First-principles data

reaction of H$_{3}$PO$_{4}$ with Si(OSiH$_{3}$)(OH)$_{2}$–OSiH$_{3}$ (model compound for SiO$_{2}$) that cleaves the Si–O linkage in aqueous solution, with 6 extra explicit water molecules and 1 M etchant, via an associative route other than the lowest route identified / r2SCAN-D4/SMD//B3LYP-D4 (remark: this method missed its lab check) / Gibbs energy of activation at 25 °C taken as the largest increase from the reactants or any preceding minimum: 62.5 kJ/mol
reaction of HF with Ti(OH)$_{3}$–OTi(OH)$_{3}$ (model compound for TiO$_{2}$) that cleaves the Ti–O linkage in aqueous solution, 6 extra explicit H2O, [etchant] = 1 M, incoming ligand coordinates to the metal first / LC-ωPBE-D3(BJ)/SMD//B3LYP-D4 (remark: this method missed its lab check; the metal has fewer neighbors than in many solids, so may react far more easily than its film; the metal may hold too few waters; ωB97M-V's barriers on metals are below measured ones; forms with a further bridge, which can be much lower, were left out) / Gibbs energy of activation at 25 °C taken as the largest increase from the reactants or any preceding minimum: 29.6 kJ/mol / lg(k/s⁻¹) per bond from Eyring theory at 25 °C and c(etchant) = 1 mol/L: 7.6
the aqueous cleavage of the Si-N bond of SiF3-NHSiH3 (a cluster model of silicon nitride) by HF, 1 further explicit water, etchant at 1 mol/L, associative path / PBE0-D3(BJ)/SMD//B3LYP-D4 (remark: this method missed its lab check; rough, as its top isn't a saddle; ωB97M-V's Si-N barriers are far below those from measured etch rates) / Gibbs energy of activation at 25 °C taken as the largest increase from the reactants or any preceding minimum: 52.3 kJ/mol / lg(k/s⁻¹) per bond from Eyring theory at 25 °C and c(etchant) = 1 mol/L: 3.6
Zn-O bond cleavage in Zn(OH)(H$_{2}$O)$_{2}$-OZn(OH)(H$_{2}$O)$_{2}$ (a cluster model for In, Ga, Zn or Sn oxides such as IGZO or ITO) by H$_{2}$PO$_{4}$⁻ in aqueous solution, alternative path (not the lowest found) with the incoming ligand adding to the metal first, 3 extra explicit waters, 1 M etchant / ωB97M-V/SMD//B3LYP-D4 (remark: this method missed its lab check; the metal has fewer neighbors than in many solids, so may react far more easily than its film; the metal may hold too few waters; ωB97M-V's barriers on metals are below measured ones; forms with a further bridge, which can be much lower, were left out) / Gibbs energy of activation at 25 °C taken as the largest increase from the reactants or any preceding minimum: 21.8 kJ/mol
Ga–O bond cleavage in GaCl$_{2}$(H$_{2}$O)-OGa(OH)$_{2}$(H$_{2}$O) (a cluster model of Ga$_{2}$O$_{3}$) by F⁻ in aqueous solution, 3 extra explicit H2O, [etchant] = 1 M, incoming ligand coordinates to the metal first / ωB97M-V/SMD//B3LYP-D4 (remark: this method missed its lab check; the metal has fewer neighbors than in many solids, so may react far more easily than its film; the metal may hold too few waters; ωB97M-V's barriers on metals are below measured ones; forms with a further bridge, which can be much lower, were left out) / Gibbs energy of activation at 25 °C taken as the largest increase from the reactants or any preceding minimum: 25.4 kJ/mol / lg(k/s⁻¹) per bond from Eyring theory at 25 °C and c(etchant) = 1 mol/L: 8.3
breaking of the germanium–oxygen bond of Ge(OH)F$_{2}$-OSiH$_{3}$, a cluster mimicking the oxide formed from SiGe, by the F⁻ ion in water, 3 additional explicit water molecules, 1 M etchant, associative mechanism, second alternative to the lowest pathway found / PBE0-D3(BJ)/SMD//B3LYP-D4 (remark: this method missed its lab check) / Gibbs energy of activation at 25 °C taken as the largest increase from the reactants or any preceding minimum: 35.6 kJ/mol
oxidation of the Al–P bond in the AlP cluster model Al(OH)$_{2}$(H$_{2}$O)-PH$_{2}$ by H$_{2}$O$_{2}$ in aqueous solution, with 3 extra water molecules treated explicitly, 1 mol L⁻¹ etchant, oxidation via a multistep mechanism / LC-ωPBE-D3(BJ)/SMD//B3LYP-D4 (remark: this method missed its lab check; B3LYP-D4 and ωB97M-V disagree, so the saddle may be misplaced; the metal has fewer neighbors than in many solids, so may react far more easily than its film; the metal may hold too few waters; ωB97M-V's barriers on metals are below measured ones) / Gibbs energy of activation at 25 °C taken as the largest increase from the reactants or any preceding minimum: 95.8 kJ/mol / lg(k/s⁻¹) per bond from Eyring theory at 25 °C and c(etchant) = 1 mol/L: -4.0
W–O bond cleavage in WO$_{2}$(OH)-OWO$_{2}$OH (a cluster model of WO$_{3}$) by OH⁻ in aqueous solution, 1 M etchant, +6 explicit H2O, hydrolytic cleavage / r2SCAN-D4/SMD//B3LYP-D4 (remark: this method missed its lab check; the metal has fewer neighbors than in many solids, so may react far more easily than its film; the metal may hold too few waters; ωB97M-V's barriers on metals are below measured ones; forms with a further bridge, which can be much lower, were left out) / Gibbs energy of activation at 25 °C taken as the largest increase from the reactants or any preceding minimum: 38.0 kJ/mol / lg(k/s⁻¹) per bond from Eyring theory at 25 °C and c(etchant) = 1 mol/L: 6.1
the aqueous cleavage of the Si-O bond of SiF3-OHf(OH)3 (a cluster model of a silicate of Hf) by HF2⁻, 3 further explicit waters, etchant at 1 mol/L, associative path / PBE0-D3(BJ)/SMD//B3LYP-D4 (remark: this method missed its lab check; the metal has fewer neighbors than in many solids, so may react far more easily than its film; the metal may hold too few waters; forms with a further bridge, which can be much lower, were left out) / Gibbs energy of activation at 25 °C taken as the largest increase from the reactants or any preceding minimum: 51.4 kJ/mol / lg(k/s⁻¹) per bond from Eyring theory at 25 °C and c(etchant) = 1 mol/L: 3.8
oxidation of the Si–Si bond in the silicon cluster model Si(OH)$_{3}$-SiH(SiH$_{3}$)$_{2}$ by HO$_{2}$⁻ in aqueous solution, with 3 extra water molecules treated explicitly, 1 mol L⁻¹ etchant, oxidation via a multistep mechanism / LC-ωPBE-D3(BJ)/SMD//B3LYP-D4 (remark: this method missed its lab check) / Gibbs energy of activation at 25 °C taken as the largest increase from the reactants or any preceding minimum: 60.7 kJ/mol / lg(k/s⁻¹) per bond from Eyring theory at 25 °C and c(etchant) = 1 mol/L: 2.2
reaction of HF with Hf(OH)F$_{2}$–OHf(OH)$_{3}$ (model compound for HfO$_{2}$) that cleaves the Hf–O linkage in aqueous solution, 3 extra explicit H2O, [etchant] = 1 M, incoming ligand coordinates to the metal first / r2SCAN-D4/SMD//B3LYP-D4 (remark: this method missed its lab check; the metal has fewer neighbors than in many solids, so may react far more easily than its film; the metal may hold too few waters; ωB97M-V's barriers on metals are below measured ones; forms with a further bridge, which can be much lower, were left out) / Gibbs energy of activation at 25 °C taken as the largest increase from the reactants or any preceding minimum: 58.7 kJ/mol / lg(k/s⁻¹) per bond from Eyring theory at 25 °C and c(etchant) = 1 mol/L: 2.5
H$_{3}$O⁺-mediated hydrolytic rupture of the Sn–N bond of the oxidized tin nitride surface model SnF$_{3}$-NHSn(OH)$_{3}$ in aqueous acid, 1 M etchant, +3 explicit H2O, hydrolytic cleavage / LC-ωPBE-D3(BJ)/SMD//B3LYP-D4 (remark: this method missed its lab check; the metal has fewer neighbors than in many solids, so may react far more easily than its film; the metal may hold too few waters; ωB97M-V's barriers on metals are below measured ones; forms with a further bridge, which can be much lower, were left out) / Gibbs energy of activation at 25 °C taken as the largest increase from the reactants or any preceding minimum: 94.9 kJ/mol / lg(k/s⁻¹) per bond from Eyring theory at 25 °C and c(etchant) = 1 mol/L: -3.8
the aqueous cleavage of the Si-O bond of Si(OH)3-OSi(CH3)3 (a cluster model of a silylated oxide or low-k film) by HF with H3O⁺, 3 further explicit waters, etchant at 1 mol/L, its parts already together, associative path / ωB97M-V/SMD//B3LYP-D4 (remark: this method missed its lab check) / Gibbs energy of activation at 25 °C taken as the largest increase from the reactants or any preceding minimum: 65.0 kJ/mol / log10 of the pseudo-first-order Eyring rate constant per bond in s⁻¹ at 25 °C and 1 mol/L preassociated etchant: 1.4
Si-Si bond cleavage in SiH(SiH$_{3}$)$_{2}$-SiH$_{3}$ (a cluster model of silicon) by HF in aqueous solution, direct mechanism with no adduct intermediate, 6 additional explicit waters, etchant concentration 1 mol/L / r2SCAN-D4/SMD//B3LYP-D4 (remark: this method missed its lab check) / Gibbs energy of activation at 25 °C taken as the largest increase from the reactants or any preceding minimum: 123.0 kJ/mol / lg(k/s⁻¹) per bond from Eyring theory at 25 °C and c(etchant) = 1 mol/L: -8.7
SiF$_{3}$-OSi(OH)$_{3}$ + H2O Si-O bond-cleavage step in water with CH3COOH help, on a cluster model of SiO$_{2}$, microsolvated by 3 extra waters, 1 mol/L etchant, associative route / ωB97M-V/C-PCM//B3LYP-D4 (remark: this method missed its lab check; a lower path may exist) / Gibbs energy of activation at 25 °C taken as the largest increase from the reactants or any preceding minimum: 44.5 kJ/mol / lg(k/s⁻¹) per bond from Eyring theory at 25 °C and c(etchant) = 1 mol/L: 5.0
the aqueous cleavage of the Sc-O bond of Sc(OH)2(H2O)-OSi(OH)3 (a cluster model of a silicate of Sc) by HF with H3O⁺, 3 further explicit waters, etchant at 1 mol/L, its parts already together, a path on which the metal first binds the new group / ωB97M-V/SMD//B3LYP-D4 (remark: this method missed its lab check; the metal has fewer neighbors than in many solids, so may react far more easily than its film; the metal may hold too few waters; ωB97M-V's barriers on metals are below measured ones; forms with a further bridge, which can be much lower, were left out) / Gibbs energy of activation at 25 °C taken as the largest increase from the reactants or any preceding minimum: 51.7 kJ/mol / log10 of the pseudo-first-order Eyring rate constant per bond in s⁻¹ at 25 °C and 1 mol/L preassociated etchant: 3.7
the aqueous cleavage of the Hf-O bond of Hf(OH)3-OHf(OH)3 (a cluster model of HfO2) by HF, 1 further explicit water, etchant at 1 mol/L, a path on which the metal first binds the new group / ωB97M-V/C-PCM//B3LYP-D4 (remark: this method missed its lab check; the metal has fewer neighbors than in many solids, so may react far more easily than its film; the metal may hold too few waters; ωB97M-V's barriers on metals are below measured ones; forms with a further bridge, which can be much lower, were left out) / Gibbs energy of activation at 25 °C taken as the largest increase from the reactants or any preceding minimum: 77.7 kJ/mol / lg(k/s⁻¹) per bond from Eyring theory at 25 °C and c(etchant) = 1 mol/L: -0.8
oxidation of the Si–Si bond in the silicon cluster model SiH$_{2}$(SiH$_{3}$)-SiH$_{3}$ by HO$_{2}$⁻ in aqueous solution, with 2 extra water molecules treated explicitly, 1 mol L⁻¹ etchant, oxidation via a multistep mechanism / ωB97M-V/SMD//B3LYP-D4 (remark: this method missed its lab check) / Gibbs energy of activation at 25 °C taken as the largest increase from the reactants or any preceding minimum: 57.7 kJ/mol / lg(k/s⁻¹) per bond from Eyring theory at 25 °C and c(etchant) = 1 mol/L: 2.7 / log10 of the bimolecular Eyring rate constant per bond (L mol⁻¹ s⁻¹, 25 °C, dilute limit): 2.7
reaction of HBr with Al(OH)$_{2}$(H$_{2}$O)–AsH$_{2}$ (model compound for AlAs) that cleaves the Al–As linkage in aqueous solution, 3 additional H2O treated explicitly, pre-associated etchant at 1 mol dm⁻³, initial addition of the new group to the metal as an alternative to the lowest route found / ωB97M-V/SMD//B3LYP-D4 (remark: this method missed its lab check; the metal has fewer neighbors than in many solids, so may react far more easily than its film; the metal may hold too few waters; ωB97M-V's barriers on metals are below measured ones) / Gibbs energy of activation at 25 °C taken as the largest increase from the reactants or any preceding minimum: 52.3 kJ/mol
the aqueous cleavage of the Si-As bond of SiH2(OH)-AsH2 (a cluster model of arsenic-doped silicon) by HF2⁻ with NH4⁺, 3 further explicit waters, etchant at 1 mol/L, its parts already together, associative path / PBE0-D3(BJ)/SMD//B3LYP-D4 (remark: this method missed its lab check) / Gibbs energy of activation at 25 °C taken as the largest increase from the reactants or any preceding minimum: 50.2 kJ/mol / log10 of the pseudo-first-order Eyring rate constant per bond in s⁻¹ at 25 °C and 1 mol/L preassociated etchant: 4.0
the aqueous cleavage of the Si-H bond of Si(CH3)3-H (a cluster model of hydrogen-rich SiC or SiCO) by F⁻, 3 further explicit waters, etchant at 1 mol/L, associative path / ωB97M-V/SMD//B3LYP-D4 (remark: this method missed its lab check) / Gibbs energy of activation at 25 °C taken as the largest increase from the reactants or any preceding minimum: 104.5 kJ/mol / lg(k/s⁻¹) per bond from Eyring theory at 25 °C and c(etchant) = 1 mol/L: -5.5 / log10 of the bimolecular Eyring rate constant per bond (L mol⁻¹ s⁻¹, 25 °C, dilute limit): -5.5
Si-Br acid hydrolysis of Si(SiH$_{3}$)$_{3}$-Br with H$_{3}$O⁺ (halogen-etched Si cluster model, aqueous), microsolvated by 4 extra waters, 1 mol/L etchant, associative route / LC-ωPBE-D3(BJ)/SMD//B3LYP-D4 (remark: this method missed its lab check; rough, as its top isn't a saddle; probably too high, as the hydronium must stay beside the bond) / Gibbs energy of activation at 25 °C taken as the largest increase from the reactants or any preceding minimum: 48.9 kJ/mol / lg(k/s⁻¹) per bond from Eyring theory at 25 °C and c(etchant) = 1 mol/L: 4.2
aqueous cleavage of the Al-O bond of Al(OH)$_{2}$(H$_{2}$O)-OSi(OH)$_{3}$ (a cluster model of a silicate of Al) by acid hydrolysis with H$_{3}$O⁺, 1 M etchant, +3 explicit H2O, hydrolytic cleavage / r2SCAN-D4/SMD//B3LYP-D4 (remark: this method missed its lab check; the metal has fewer neighbors than in many solids, so may react far more easily than its film; the metal may hold too few waters; ωB97M-V's barriers on metals are below measured ones; forms with a further bridge, which can be much lower, were left out) / Gibbs energy of activation at 25 °C taken as the largest increase from the reactants or any preceding minimum: 42.8 kJ/mol / lg(k/s⁻¹) per bond from Eyring theory at 25 °C and c(etchant) = 1 mol/L: 5.3
aqueous cleavage of the Ge-O bond in Ge(GeH$_{3}$)$_{2}$(OH)-OGeH$_{3}$ (cluster model of germanium's native oxide) by HF, microsolvated by 3 extra waters, 1 mol/L etchant, associative route / r2SCAN-D4/SMD//B3LYP-D4 (remark: this method missed its lab check) / Gibbs energy of activation at 25 °C taken as the largest increase from the reactants or any preceding minimum: 44.7 kJ/mol / lg(k/s⁻¹) per bond from Eyring theory at 25 °C and c(etchant) = 1 mol/L: 5.0
HCl-mediated oxidation of the Si-H linkage of cluster SiH(GeH$_{3}$)$_{2}$-H (SiGe model) by H$_{2}$O$_{2}$ in H2O, one-step oxidation mechanism, with 3 additional explicit waters, etchant as a preformed complex at 1 M / PBE0-D3(BJ)/SMD//B3LYP-D4 (remark: this method missed its lab check) / Gibbs energy of activation at 25 °C taken as the largest increase from the reactants or any preceding minimum: 118.6 kJ/mol / log10 of the pseudo-first-order Eyring rate constant per bond in s⁻¹ at 25 °C and 1 mol/L preassociated etchant: -8.0
acidic hydrolysis of Ge(OH)$_{3}$-OSiH$_{3}$ (model cluster for the oxide of SiGe) at its Ge–O bond using H$_{3}$O⁺ in aqueous medium, with 6 extra explicit water molecules and 1 M etchant, via an associative route other than the lowest route identified / ωB97M-V/C-PCM//B3LYP-D4 (remark: this method missed its lab check; probably too high, as the hydronium must stay beside the bond) / Gibbs energy of activation at 25 °C taken as the largest increase from the reactants or any preceding minimum: 50.4 kJ/mol
wet-etch step cleaving the Si-H bond of Si(CH$_{3}$)$_{3}$-H (cluster model of H-rich SiC or SiCO) with HF$_{2}$⁻ in water, direct mechanism with no adduct intermediate, 3 additional explicit waters, etchant concentration 1 mol/L / r2SCAN-D4/SMD//B3LYP-D4 (remark: this method missed its lab check) / Gibbs energy of activation at 25 °C taken as the largest increase from the reactants or any preceding minimum: 88.3 kJ/mol / lg(k/s⁻¹) per bond from Eyring theory at 25 °C and c(etchant) = 1 mol/L: -2.7
the aqueous cleavage of the Si-Si bond of SiF3-Si(SiH3)(GeH3)2 (a cluster model of SiGe) by F⁻, 3 further explicit waters, etchant at 1 mol/L, associative path / r2SCAN-D4/SMD//B3LYP-D4 (remark: this method missed its lab check) / Gibbs energy of activation at 25 °C taken as the largest increase from the reactants or any preceding minimum: 40.1 kJ/mol / lg(k/s⁻¹) per bond from Eyring theory at 25 °C and c(etchant) = 1 mol/L: 5.8
NH$_{4}$⁺-assisted Hf–O cleavage by aqueous HF$_{2}$⁻ in the Hf(OH)$_{3}$-OHf(OH)$_{3}$ model of HfO$_{2}$, route starting with metal binding of the new group, in 1 M pre-associated etchant with 3 extra explicit solvent waters / LC-ωPBE-D3(BJ)/SMD//B3LYP-D4 (remark: this method missed its lab check; the metal has fewer neighbors than in many solids, so may react far more easily than its film; the metal may hold too few waters; ωB97M-V's barriers on metals are below measured ones; forms with a further bridge, which can be much lower, were left out) / Gibbs energy of activation at 25 °C taken as the largest increase from the reactants or any preceding minimum: 52.1 kJ/mol / log10 of the pseudo-first-order Eyring rate constant per bond in s⁻¹ at 25 °C and 1 mol/L preassociated etchant: 3.7
oxidation of the Si–Ge bond in the SiGe cluster model SiH(GeH$_{3}$)(OH)-GeH$_{3}$ by H$_{2}$SO$_{5}$ in aqueous solution, nonconcerted oxidation, 3 additional explicit H₂O, 1 M preformed etchant complex / PBE0-D3(BJ)/SMD//B3LYP-D4 (remark: this method missed its lab check; ωB97M-V's barriers for Ge and SiGe are far above those from measured etch rates) / Gibbs energy of activation at 25 °C taken as the largest increase from the reactants or any preceding minimum: 78.2 kJ/mol / log10 of the pseudo-first-order Eyring rate constant per bond in s⁻¹ at 25 °C and 1 mol/L preassociated etchant: -0.9
cleavage of the Sn–O bond in the tin-oxo resist model cluster Sn(CH$_{3}$)(OH)$_{2}$-OSn(OH)$_{2}$CH$_{3}$ by aqueous HCl, route starting with metal binding of the new group, in 1 M pre-associated etchant with 3 extra explicit solvent waters / ωB97M-V/C-PCM//B3LYP-D4 (remark: this method missed its lab check; the vibrations don't confirm a saddle; the metal has fewer neighbors than in many solids, so may react far more easily than its film; the metal may hold too few waters; ωB97M-V's barriers on metals are below measured ones; forms with a further bridge, which can be much lower, were left out) / Gibbs energy of activation at 25 °C taken as the largest increase from the reactants or any preceding minimum: 19.0 kJ/mol / log10 of the pseudo-first-order Eyring rate constant per bond in s⁻¹ at 25 °C and 1 mol/L preassociated etchant: 9.5
aqueous oxidation of the Ge-Ge bond of Ge(OH)2-Ge on an edge of a ten-atom cage cut from germanium and capped with H, as on a (100) face (a cluster model of germanium) by peracetic acid, with 3 extra water molecules treated explicitly, 1 mol L⁻¹ etchant, oxidation via a multistep mechanism / LC-ωPBE-D3(BJ)/SMD//B3LYP-D4 (remark: this method missed its lab check; B3LYP-D4 and ωB97M-V disagree, so the saddle may be misplaced; ωB97M-V's barriers for Ge and SiGe are far above those from measured etch rates) / Gibbs energy of activation at 25 °C taken as the largest increase from the reactants or any preceding minimum: 125.1 kJ/mol / lg(k/s⁻¹) per bond from Eyring theory at 25 °C and c(etchant) = 1 mol/L: -9.1